{"formula": "ZnHgS2", "sg": "Pmc21", "xc": "HSE06", "remark": "doubtful: it includes the strain energy of another functional's geometry", "alloy formation enthalpy from the P63mc parent compounds ZnS and HgS [meV/atom]": 11.00}